DFT results

Calculations on a surface Si atom (bonded to 3 Si, and to C of the adsorbate; 0.2 Å below the adsorbate-free surface's top heavy atom) beside reacted AlEt3 (split into C4H10Al (on Si) and C2H5 (on Si)) on bare Si(100), with buckled dimers (p(2×2)) (coverage 0.85 per nm²) with HSE06 ΔSCF on r2SCAN+rVV10 geometries (remark: its lab check passed, but had no case like this; other products may be lower) yield a binding energy E<sub>b</sub> of the silicon 2p3/2 level with respect to the vacuum level of the surface without adsorbates (calibrated to one measured line) of 104.46 eV and a Si 2p3/2 chemical shift referenced to the substrate's own Si 2p3/2 line of 0.17 eV.